When NaGeB3 (R-3m, no. 166) is calculated with DFT (r2SCAN), the bulk modulus is 100 GPa.

When Sr3Ir2O8 (P2_1/m, no. 11) is calculated with DFT (r2SCAN), the net magnetic moment is 0.00 μB/atom.

When Zn4Ta2O9 (P-3c1) is calculated with r²SCANh, the theoretical least direct gap is 4.60 eV, the theoretical band gap with spin-orbit coupling is 4.51 eV, the density is 7.82 g/cm³ and the energy above competing phases is 30 meV/atom.

When GeTa8TeO25 (I-4) is calculated with r²SCAN, without spin-orbit coupling, over all directions, the mean electron effective mass is 2.17 m_e.

When Ti6O11 (P1) is calculated with HSE06, on the structure from r²SCAN+U, of the electrons alone, at long wavelengths, the refractive index is 2.574 and the birefringence is 0.574.

When NaGa2(N3)N2 (Cmc21) is calculated with hybrid DFT (HSE06), the theoretical band gap is 3.23 eV.

When Sr2Br3F13 (P-1, no. 2) is calculated with PBE0, of the electrons alone, at long wavelengths, the birefringence is 0.195 and the refractive index is 1.436.

We ran DD-r²SCANH with spin-orbit coupling on ZnBe4Se5 (R3m, no. 160) and found that its excess of the least direct gap over the band gap by DD-r2SCANH is 0.61 eV.

We ran r²SCAN+rVV10 on CaYBiTe2 (P4/nmm, no. 129) and found that its volume is 30.4 Å³/atom.

We ran r²SCAN+rVV10 on (PH4)Br·3HF (R3, no. 146) and found that its volume is 11.7 Å³/atom.

When Cu3V4WO16 (P-1) (temperature: 300) is calculated with Boltzmann equation in r²SCAN, the mean width of the phonons, as a share of their frequency, at 300 K by the Boltzmann equation in r2SCAN is 2.66 % and the share of the lattice thermal conductivity that is tunnelling between modes at 300 K by the Boltzmann equation in r2SCAN is 30.33 %.

We ran r²SCAN+rVV10 on Al5Nb3O12 (P-3c1, no. 165) and found that its formation energy is -3.01 eV/atom.